Computed values

[r²SCAN] Ga12Mg (space group #204): colour CIELAB (L*) = 96, colour CIELAB (a*) = 0.00, colour CIELAB (b*) = 1, colour CIELAB (C*) = 1
[r²SCAN] ScZr2Fe9 (space group R-3m) (remark: metallic, and in good metals electrons carry most of the heat): bulk over shear modulus = 1.85, longitudinal sound speed = 5.90 km/s, transverse sound speed = 3.31 km/s, mean sound speed = 3.68 km/s, Debye temperature = 451 K, minimum lattice thermal conductivity = 1.2 W/(m K)
[r²SCAN] Hf2RhIn (space group P4/mmm): formation energy = -0.5 eV/atom
[r²SCAN] Ag2GeF7 (space group C2/c): gap slope with pressure = -162 meV/GPa, calculated gap slope with log volume = 1.10 eV, calculated least direct gap slope with log volume = 0.78 eV, log moment slope with log volume = -0.04, hydrostatic bulk modulus = 6.8 GPa
[r²SCAN] TiTa5Nb4 (space group P4/mmm): electrons per atom (filled shells, Ti 3d) = 2.8, band centre from the Fermi level (filled shells, Ti 3d) = -1.22 eV, electrons per atom (filled shells, Ta 5d) = 4.0, band centre from the Fermi level (filled shells, Ta 5d) = -1.63 eV, electrons per atom (filled shells, Nb 4d) = 4.3, band centre from the Fermi level (filled shells, Nb 4d) = -1.72 eV
[r²SCAN] HfZr2Ni3PdAs4 (space group Pm): plasma frequency = 1.04 eV, rms Fermi velocity = 2.52 ×10⁵ m/s, resistivity times mean free path = 122 ×10⁻¹⁶ Ω m², lowest plasma frequency = 0.86 eV, highest plasma frequency = 1.14 eV, resistivity times mean free path along best axis = 96.5 ×10⁻¹⁶ Ω m²
[r²SCAN] LaNiCuZn (space group R3m): plasma frequency = 4.54 eV, rms Fermi velocity = 4.34 ×10⁵ m/s, resistivity times mean free path = 12.0 ×10⁻¹⁶ Ω m², lowest plasma frequency = 3.31 eV, highest plasma frequency = 5.04 eV, resistivity times mean free path along best axis = 10.1 ×10⁻¹⁶ Ω m²
[r2SCAN+rVV10] C14H12ClNO3S (space group #2): energy above hull = 258 meV/atom, cohesive energy = 5.00 eV/atom, density = 1.58 g/cm³
[r2SCAN+rVV10] Mg(ClO2)2·6H2O (space group #137): hole mass (in the ab plane) = 27 m_e
[r²SCAN] In2Sn2Sr (space group #164): field gradient Vzz (Sr) = 1.22 ×10²¹ V/m², field gradient's asymmetry (Sr) = 0.00, quadrupole coupling size (Sr) = 9.03 MHz, highest NQR line (Sr) = 1.50 MHz, field gradient Vzz (In) = 3.08 ×10²¹ V/m², field gradient's asymmetry (In) = 0.00
[r²SCAN] BHf2Sn (space group #194): interband ε2 (0.5 eV) = 27, interband ε2 (0.75 eV) = 30, interband ε2 (1 eV) = 31, interband ε2 (1.25 eV) = 20, interband ε2 (1.5 eV) = 18, interband ε2 (2 eV) = 18
[r2SCAN+rVV10] RbThTe2Cl (space group P21/m): mean Bader charge (Rb) = 0.83 e, mean Bader charge (Th) = 2.17 e, mean Bader charge (Te) = -1.13 e, mean Bader charge (Cl) = -0.74 e
[r²SCAN] Zr6FeSi2 (space group P-62m): density = 6.24 g/cm³
[r2SCAN+U] CuF5Ni (space group #2): formation energy = -1.8 eV/atom
[r²SCAN] Mg3Zn6Ga5 (space group Pmmn): nearest neighbours (Zn–Zn) = 2.49 Å, nearest neighbours (Zn–Ga) = 2.51 Å, nearest neighbours (Mg–Zn) = 2.83 Å, nearest neighbours (Mg–Ga) = 2.93 Å
[r2SCAN+rVV10] C4H12B10O4 (space group P-1): electron density of states mass = 3.1 m_e, effective density of conduction states at 300 K = 1.4e+20 per cm³, distance to the next conduction band = 0.99 eV, hole mass = 4.0 m_e, hole density of states mass = 9.3 m_e, effective density of valence states at 300 K = 7.2e+20 per cm³